Computed values

Formula	Symmetry	System	Method	Result
orthorhombic Sn₁₁Ti₄TeO₃₂	Fmmm	-	r2SCANh	computed Eg 2.09 eV
hexagonal Ta₃Hf₃N₈	P-6	-	r2SCAN meta-GGA	magnetic moment 0.00 μ_B/atom
ilmenite-type CdGeO₃	-	-	r2SCAN meta-GGA	bulk modulus 176 GPa
rhombohedral Mo₆LaSe₈	R-3	-	r2SCAN meta-GGA	shear modulus μ 34 GPa; Young's modulus E 89 GPa
NiV2O6	C2/c	-	r2SCAN+U	volumetric strain ΔV/V0 due to filling with Li -2.0 %; average Li intercalation voltage 2.83 V; E_hull of the Li-filled phase (that phase excluded from the hull) 54 meV atom⁻¹; lithium atoms accommodated per host formula unit 1; average binding energy of interstitial Li 2.83 eV
cubic CmGa₁₅As₁₆	I-43m	-	r2SCAN meta-GGA	computed Eg 0.87 eV
Mn3GaN	Pm-3m	(310) surface	r2SCAN meta-GGA	work function φ 3.97 eV
orthorhombic CsPbBr3	Pnma	-	r2SCAN+rVV10	formation energy per atom -1.48 eV atom⁻¹
HfWC2	P63/mmc	-	r2SCAN meta-GGA	formation energy per atom -0.62 eV atom⁻¹
monoclinic HfMgNa₂Te₄	P2/m	-	r2SCAN meta-GGA	shear modulus μ 21 GPa; Young's modulus E 52 GPa
ScAuGe	P63mc	-	r2SCAN meta-GGA	area-weighted mean surface energy from the Wulff construction 1.33 J m⁻²; proportion of the equilibrium particle surface occupied by the dominant facet type 40 %; equilibrium morphology flatness 1.12; elongation of the Wulff shape 1; sphericity of the equilibrium crystal shape 0.97; E_form (5 nm NP) -0.594 eV atom⁻¹
ZrRh3Au2	P-3m1	-	r2SCAN meta-GGA	density 13.74 g cm⁻³; decomposition energy ΔEd (compound minus competing phases) 29 meV atom⁻¹; cohesive energy (E_coh) 5.27 eV atom⁻¹; electronic density of states at the Fermi level N(EF) 0.53 per eV per atom